According to HSE06, Zr on Hf's site in monoclinic HfO2 (space group P21/c) (in its lowest form at each charge) (remark: the supercell may bias an open shell's anisotropy; not checked against measurements) has a formation enthalpy change ΔH$_f$ of the defect (q = -1, E$_F$ = E$_{VBM}$) at -1.5% hydrostatic volumetric strain of 75 meV, a formation enthalpy change ΔH$_f$ of the defect (q = -1, E$_F$ = E$_{VBM}$) at +1.5% hydrostatic volumetric strain of -56 meV, a strain-induced shift in formation energy under -2% in-plane biaxial strain on (001), q = -1, E$_F$ = E$_{VBM}$ of 163 meV, a strain-induced shift in formation energy under +2% in-plane biaxial strain on (001), q = -1, E$_F$ = E$_{VBM}$ of -136 meV, a ΔE$_f$ (q = -1, E$_F$ = E$_{VBM}$) at -1% strain under uniaxial stress along [100] of 68 meV and a ΔE$_f$ (q = -1, E$_F$ = E$_{VBM}$) at +1% strain under uniaxial stress along [100] of -67 meV.

According to HSE06, Zr on Al's site in wurtzite AlN (space group P63mc) (in its lowest form at each charge) (remark: not checked against measurements) has a formation enthalpy change ΔH$_f$ of the defect (q = +1, E$_F$ = E$_{VBM}$) at -1.5% hydrostatic volumetric strain of 169 meV, a formation enthalpy change ΔH$_f$ of the defect (q = +1, E$_F$ = E$_{VBM}$) at +1.5% hydrostatic volumetric strain of -163 meV, a strain-induced shift in formation energy under -2% in-plane biaxial strain on (001), q = +1, E$_F$ = E$_{VBM}$ of 253 meV, a strain-induced shift in formation energy under +2% in-plane biaxial strain on (001), q = +1, E$_F$ = E$_{VBM}$ of -259 meV, a strain-induced shift in formation energy for the lowest-energy defect orientation, uniaxial stress along [100], -1% strain, q = +1, E$_F$ = E$_{VBM}$ of 40 meV and a strain-induced shift in formation energy for the lowest-energy defect orientation, uniaxial stress along [100], +1% strain, q = +1, E$_F$ = E$_{VBM}$ of -45 meV.

At the HSE06 level, a Zn–Na defect pair (Zn$_{Si}$–Na$_{i}$) in c-Si (in its lowest form at each charge) shows a formation enthalpy change ΔH$_f$ of the defect (q = -1, E$_F$ = E$_{VBM}$) at -1.5% hydrostatic volumetric strain of 150 meV, a formation enthalpy change ΔH$_f$ of the defect (q = -1, E$_F$ = E$_{VBM}$) at +1.5% hydrostatic volumetric strain of -148 meV, a ΔE$_f$ at -2% biaxial strain in the (001) plane, lowest-energy defect orientation, q = -1, E$_F$ = E$_{VBM}$ of 158 meV, a ΔE$_f$ at +2% biaxial strain in the (001) plane, lowest-energy defect orientation, q = -1, E$_F$ = E$_{VBM}$ of -414 meV, a strain-induced shift in formation energy for the lowest-energy defect orientation, uniaxial stress along [110], -1% strain, q = -1, E$_F$ = E$_{VBM}$ of -18 meV and a strain-induced shift in formation energy for the lowest-energy defect orientation, uniaxial stress along [110], +1% strain, q = -1, E$_F$ = E$_{VBM}$ of -100 meV.

According to HSE06, a C–vacancy defect pair (C$_{B}$–V$_{N}$) in cubic BN (in its lowest form at each charge) (remark: not checked against measurements) has a formation enthalpy change ΔH$_f$ of the defect (q = +1, E$_F$ = E$_{VBM}$) at -1.5% hydrostatic volumetric strain of -66 meV, a formation enthalpy change ΔH$_f$ of the defect (q = +1, E$_F$ = E$_{VBM}$) at +1.5% hydrostatic volumetric strain of 55 meV, a ΔE$_f$ at -2% biaxial strain in the (001) plane, lowest-energy defect orientation, q = +1, E$_F$ = E$_{VBM}$ of -87 meV, a ΔE$_f$ at +2% biaxial strain in the (001) plane, lowest-energy defect orientation, q = +1, E$_F$ = E$_{VBM}$ of 255 meV, a strain-induced shift in formation energy for the lowest-energy defect orientation, uniaxial stress along [110], -1% strain, q = +1, E$_F$ = E$_{VBM}$ of -48 meV and a strain-induced shift in formation energy for the lowest-energy defect orientation, uniaxial stress along [110], +1% strain, q = +1, E$_F$ = E$_{VBM}$ of 14 meV.

At the HSE06 level, a W–vacancy defect pair (W$_{In}$–V$_{Zn}$) in InGaZnO$_4$ (space group #10) (with its cations ordered, in its lowest form at each charge) (remark: the supercell may bias an open shell's anisotropy; not checked against measurements) shows a formation enthalpy change ΔH$_f$ of the defect (q = +2, E$_F$ = E$_{VBM}$) at -1.5% hydrostatic volumetric strain of 9 meV, a formation enthalpy change ΔH$_f$ of the defect (q = +2, E$_F$ = E$_{VBM}$) at +1.5% hydrostatic volumetric strain of -40 meV, a strain-induced shift in formation energy under -2% in-plane biaxial strain on (001), q = +2, E$_F$ = E$_{VBM}$ of -443 meV, a strain-induced shift in formation energy under +2% in-plane biaxial strain on (001), q = +2, E$_F$ = E$_{VBM}$ of 362 meV, a ΔE$_f$ (q = +2, E$_F$ = E$_{VBM}$) at -1% strain under uniaxial stress along [100] of -10 meV and a ΔE$_f$ (q = +2, E$_F$ = E$_{VBM}$) at +1% strain under uniaxial stress along [100] of -1 meV.

At the HSE06 level, a Be substitutional in diamond (C) (in its lowest form at each charge) (remark: the spin is unsure) shows a change in defect formation energy at -1.5% volumetric strain under hydrostatic deformation, charge state 0 of 187 meV, a change in defect formation energy at +1.5% volumetric strain under hydrostatic deformation, charge state 0 of -188 meV, an E$_f$(ε) − E$_f$(0) for charge state q = 0, biaxial strain ε = -2% in the (001) plane, most favorable orientation of 271 meV, an E$_f$(ε) − E$_f$(0) for charge state q = 0, biaxial strain ε = +2% in the (001) plane, most favorable orientation of -551 meV, a change in defect formation energy at -1% strain under uniaxial stress along [110] for charge state 0, most favorable orientation of 68 meV and a change in defect formation energy at +1% strain under uniaxial stress along [110] for charge state 0, most favorable orientation of -167 meV.

According to HSE06, a C–F defect pair (C$_{O}$–F$_{O}$) in β-Ga$_2$O$_3$ (in its lowest form at each charge) (remark: not checked against measurements) has a formation enthalpy change ΔH$_f$ of the defect (q = +1, E$_F$ = E$_{VBM}$) at -1.5% hydrostatic volumetric strain of 128 meV, a formation enthalpy change ΔH$_f$ of the defect (q = +1, E$_F$ = E$_{VBM}$) at +1.5% hydrostatic volumetric strain of -129 meV, a strain-induced shift in formation energy under -2% in-plane biaxial strain on (001), q = +1, E$_F$ = E$_{VBM}$ of 571 meV, a strain-induced shift in formation energy under +2% in-plane biaxial strain on (001), q = +1, E$_F$ = E$_{VBM}$ of -459 meV, a ΔE$_f$ (q = +1, E$_F$ = E$_{VBM}$) at -1% strain under uniaxial stress along [100] of 92 meV and a ΔE$_f$ (q = +1, E$_F$ = E$_{VBM}$) at +1% strain under uniaxial stress along [100] of -86 meV.

At the HSE06 level, a Si antisite on the Hf site in hafnon (HfSiO$_4$) (in its lowest form at each charge) (remark: not checked against measurements) shows a formation enthalpy change ΔH$_f$ of the defect (q = -2, E$_F$ = E$_{VBM}$) at -1.5% hydrostatic volumetric strain of 218 meV, a formation enthalpy change ΔH$_f$ of the defect (q = -2, E$_F$ = E$_{VBM}$) at +1.5% hydrostatic volumetric strain of -240 meV, a strain-induced shift in formation energy under -2% in-plane biaxial strain on (001), q = -2, E$_F$ = E$_{VBM}$ of 304 meV, a strain-induced shift in formation energy under +2% in-plane biaxial strain on (001), q = -2, E$_F$ = E$_{VBM}$ of -429 meV, a strain-induced shift in formation energy for the lowest-energy defect orientation, uniaxial stress along [100], -1% strain, q = -2, E$_F$ = E$_{VBM}$ of 72 meV and a strain-induced shift in formation energy for the lowest-energy defect orientation, uniaxial stress along [100], +1% strain, q = -2, E$_F$ = E$_{VBM}$ of -102 meV.

According to HSE06, Y on the Sn site in rutile SnO$_2$ (space group #136) (in its lowest form at each charge) (remark: not checked against measurements) has a formation enthalpy change ΔH$_f$ of the defect (q = -1, E$_F$ = E$_{VBM}$) at -1.5% hydrostatic volumetric strain of 202 meV, a formation enthalpy change ΔH$_f$ of the defect (q = -1, E$_F$ = E$_{VBM}$) at +1.5% hydrostatic volumetric strain of -195 meV, a strain-induced shift in formation energy under -2% in-plane biaxial strain on (001), q = -1, E$_F$ = E$_{VBM}$ of 305 meV, a strain-induced shift in formation energy under +2% in-plane biaxial strain on (001), q = -1, E$_F$ = E$_{VBM}$ of -253 meV, a ΔE$_f$ (q = -1, E$_F$ = E$_{VBM}$) at -1% strain under uniaxial stress along [100] of 32 meV and a ΔE$_f$ (q = -1, E$_F$ = E$_{VBM}$) at +1% strain under uniaxial stress along [100] of -29 meV.

At the HSE06 level, a vacancy–H defect pair (V$_{S}$–H$_{i}$) in sphalerite (ZnS) (in its lowest form at each charge) (remark: not checked against measurements) shows a formation enthalpy change ΔH$_f$ of the defect (q = +1, E$_F$ = E$_{VBM}$) at -1.5% hydrostatic volumetric strain of 15 meV, a formation enthalpy change ΔH$_f$ of the defect (q = +1, E$_F$ = E$_{VBM}$) at +1.5% hydrostatic volumetric strain of -23 meV, a ΔE$_f$ at -2% biaxial strain in the (001) plane, lowest-energy defect orientation, q = +1, E$_F$ = E$_{VBM}$ of -11 meV, a ΔE$_f$ at +2% biaxial strain in the (001) plane, lowest-energy defect orientation, q = +1, E$_F$ = E$_{VBM}$ of 23 meV, a strain-induced shift in formation energy for the lowest-energy defect orientation, uniaxial stress along [110], -1% strain, q = +1, E$_F$ = E$_{VBM}$ of -4 meV and a strain-induced shift in formation energy for the lowest-energy defect orientation, uniaxial stress along [110], +1% strain, q = +1, E$_F$ = E$_{VBM}$ of 2 meV.

According to HSE06, a B–N defect pair (B$_{C}$–N$_{C}$) in 4H-SiC (in its lowest form at each charge) (remark: not checked against measurements) has a formation enthalpy change ΔH$_f$ of the defect (q = +1, E$_F$ = E$_{VBM}$) at -1.5% hydrostatic volumetric strain of 42 meV, a formation enthalpy change ΔH$_f$ of the defect (q = +1, E$_F$ = E$_{VBM}$) at +1.5% hydrostatic volumetric strain of -42 meV, a strain-induced shift in formation energy under -2% in-plane biaxial strain on (001), q = +1, E$_F$ = E$_{VBM}$ of 94 meV, a strain-induced shift in formation energy under +2% in-plane biaxial strain on (001), q = +1, E$_F$ = E$_{VBM}$ of 40 meV, a strain-induced shift in formation energy for the lowest-energy defect orientation, uniaxial stress along [100], -1% strain, q = +1, E$_F$ = E$_{VBM}$ of 9 meV and a strain-induced shift in formation energy for the lowest-energy defect orientation, uniaxial stress along [100], +1% strain, q = +1, E$_F$ = E$_{VBM}$ of -16 meV.

According to HSE06, an O vacancy in B4 ZnO (in its lowest form at each charge) (remark: not checked against measurements) has a change in defect formation energy at -1.5% volumetric strain under hydrostatic deformation, charge state 0 of -116 meV, a change in defect formation energy at +1.5% volumetric strain under hydrostatic deformation, charge state 0 of 97 meV, a change in defect formation energy at -2% biaxial strain in the (001) plane for charge state 0 of -180 meV, a change in defect formation energy at +2% biaxial strain in the (001) plane for charge state 0 of 131 meV, a ΔE$_f$ (q = 0) at -1% strain under uniaxial stress along [100] of -22 meV and a ΔE$_f$ (q = 0) at +1% strain under uniaxial stress along [100] of 21 meV.

According to HSE06, N on O's site next to a vacancy of O in monoclinic ZrO2 (space group P21/c) (in its lowest form at each charge) (remark: not checked against measurements) has a formation enthalpy change ΔH$_f$ of the defect (q = +1, E$_F$ = E$_{VBM}$) at -1.5% hydrostatic volumetric strain of 11 meV, a formation enthalpy change ΔH$_f$ of the defect (q = +1, E$_F$ = E$_{VBM}$) at +1.5% hydrostatic volumetric strain of -16 meV, a strain-induced shift in formation energy under -2% in-plane biaxial strain on (001), q = +1, E$_F$ = E$_{VBM}$ of -104 meV, a strain-induced shift in formation energy under +2% in-plane biaxial strain on (001), q = +1, E$_F$ = E$_{VBM}$ of 2 meV, a ΔE$_f$ (q = +1, E$_F$ = E$_{VBM}$) at -1% strain under uniaxial stress along [100] of -14 meV and a ΔE$_f$ (q = +1, E$_F$ = E$_{VBM}$) at +1% strain under uniaxial stress along [100] of 13 meV.

According to PBEsol, a Mo substitutional in body-centered cubic Ta (remark: this method missed its lab check) has a formation energy relative to the unstrained crystal at -1.5% hydrostatic volume strain of -52 meV, a formation energy relative to the unstrained crystal at +1.5% hydrostatic volume strain of 51 meV, a change in defect formation energy at -2% biaxial strain in the (110) plane of -72 meV, a change in defect formation energy at +2% biaxial strain in the (110) plane of 58 meV, a ΔE^f (σ ∥ [100], ε = -1%) of -8 meV and a ΔE^f (σ ∥ [100], ε = +1%) of 10 meV.

At the HSE06 level, a lanthanum–oxygen divacancy (V$_{La}$–V$_{O}$) in rhombohedral LaAlO$_3$ (space group #167) (in its lowest form at each charge) (remark: rough, as the host's stress is far from linear; depends on the cell's size; not checked against measurements) shows a formation enthalpy change ΔH$_f$ of the defect (q = +1, E$_F$ = E$_{VBM}$) at -1.5% hydrostatic volumetric strain of 39 meV, a formation enthalpy change ΔH$_f$ of the defect (q = +1, E$_F$ = E$_{VBM}$) at +1.5% hydrostatic volumetric strain of -64 meV, a strain-induced shift in formation energy under +2% in-plane biaxial strain on (001), q = +1, E$_F$ = E$_{VBM}$ of 48 meV, a strain-induced shift in formation energy for the lowest-energy defect orientation, uniaxial stress along [100], -1% strain, q = +1, E$_F$ = E$_{VBM}$ of 63 meV and a strain-induced shift in formation energy for the lowest-energy defect orientation, uniaxial stress along [100], +1% strain, q = +1, E$_F$ = E$_{VBM}$ of 17 meV.

According to HSE06, a N–vacancy defect pair (N$_{P}$–V$_{P}$) in cubic GaP (in its lowest form at each charge) (remark: not checked against measurements) has a formation enthalpy change ΔH$_f$ of the defect (q = +3, E$_F$ = E$_{VBM}$) at -1.5% hydrostatic volumetric strain of -9 meV, a formation enthalpy change ΔH$_f$ of the defect (q = +3, E$_F$ = E$_{VBM}$) at +1.5% hydrostatic volumetric strain of 1 meV, a ΔE$_f$ at +2% biaxial strain in the (001) plane, lowest-energy defect orientation, q = +3, E$_F$ = E$_{VBM}$ of 283 meV, a strain-induced shift in formation energy for the lowest-energy defect orientation, uniaxial stress along [110], -1% strain, q = +3, E$_F$ = E$_{VBM}$ of 158 meV and a strain-induced shift in formation energy for the lowest-energy defect orientation, uniaxial stress along [110], +1% strain, q = +3, E$_F$ = E$_{VBM}$ of 52 meV.